C15H15NO5 in P-1 | r2SCAN+rVV10 | electron occupation of the 2p subshell per nitrogen atom: 3.3 | VBM-referenced center of mass of the occupied N 2p partial DOS: -5.51 eV
GaNb4Te4Se4 in F-43m | r2SCAN+rVV10 | electron occupation of the 4s subshell per gallium atom: 1.1 | VBM-referenced center of mass of the occupied Ga 4s partial DOS: -7.43 eV | electron occupation of the 4p subshell per gallium atom: 1.9 | electron occupation of the 4d subshell per niobium atom: 4.1 | VBM-referenced center of mass of the occupied Nb 4d partial DOS: -2.37 eV | electron occupation of the 5s subshell per tellurium atom: 1.7
LaPt7Sb2P2 in I4/mmm | DFT-r2SCAN | electron occupation of the 5d subshell per lanthanum atom: 2.4 | lanthanum 5d band centre (filled states only, Fermi level at zero): -3.92 eV | electron occupation of the 4f subshell per lanthanum atom: 0.3 | lanthanum 4f band centre (filled states only, Fermi level at zero): -3.23 eV | electron occupation of the 5d subshell per platinum atom: 8.8 | platinum 5d band centre (filled states only, Fermi level at zero): -3.72 eV
C21H14F2O2 in P-1 | r2SCAN+rVV10 | electron occupation of the 2p subshell per fluorine atom: 5.3 | VBM-referenced center of mass of the occupied F 2p partial DOS: -6.15 eV
Ti4Sb2N in Pbam | DFT-r2SCAN | electron occupation of the 3d subshell per titanium atom: 3.0 | titanium 3d band centre (filled states only, Fermi level at zero): -1.97 eV | electron occupation of the 5s subshell per antimony atom: 1.5 | antimony 5s band centre (filled states only, Fermi level at zero): -10.36 eV | electron occupation of the 5p subshell per antimony atom: 3.7 | antimony 5p band centre (filled states only, Fermi level at zero): -3.76 eV
Rb2HgBrCl3 in Immm | r2SCAN+rVV10 | electron occupation of the 3p subshell per chlorine atom: 5.7 | VBM-referenced center of mass of the occupied Cl 3p partial DOS: -1.87 eV
intermetallic HfAgIn in Pmmn | DFT-r2SCAN | electron occupation of the 5p subshell per indium atom: 2.5 | indium 5p band centre (filled states only, Fermi level at zero): -2.90 eV
Rb2BaZn2O4 (rubidium barium zinc oxide) in C2/m | DFT-r2SCAN | electron occupation of the 2p subshell per oxygen atom: 5.4 | VBM-referenced center of mass of the occupied O 2p partial DOS: -1.46 eV
Ca2Pd3SnGe4 (calcium palladium tin germanide) in P-4m2 | DFT-r2SCAN | electron occupation of the 4s subshell per germanium atom: 1.5 | germanium 4s band centre (filled states only, Fermi level at zero): -8.63 eV | electron occupation of the 4p subshell per germanium atom: 3.0 | germanium 4p band centre (filled states only, Fermi level at zero): -3.21 eV
Y2FeAlC (yttrium iron aluminum carbide) in P4/mmm | DFT-r2SCAN | electron occupation of the 4d subshell per yttrium atom: 2.1 | yttrium 4d band centre (filled states only, Fermi level at zero): -2.22 eV | electron occupation of the 3d subshell per iron atom: 6.6 | iron 3d band centre (filled states only, Fermi level at zero): -2.33 eV | electron occupation of the 3p subshell per aluminum atom: 2.3 | aluminum 3p band centre (filled states only, Fermi level at zero): -1.69 eV
intermetallic La5CuZn4 in P4/mmm | DFT-r2SCAN | electron occupation of the 3d subshell per zinc atom: 9.9 | zinc 3d band centre (filled states only, Fermi level at zero): -7.19 eV
CsBiHg2Br8 (cesium bismuth mercury bromide) in P-1 | r2SCAN+rVV10 | electron occupation of the 5p subshell per cesium atom: 6.0 | VBM-referenced center of mass of the occupied Cs 5p partial DOS: -6.84 eV | electron occupation of the 6s subshell per bismuth atom: 2.0 | VBM-referenced center of mass of the occupied Bi 6s partial DOS: -9.41 eV | electron occupation of the 6p subshell per bismuth atom: 2.0 | electron occupation of the 5d subshell per mercury atom: 10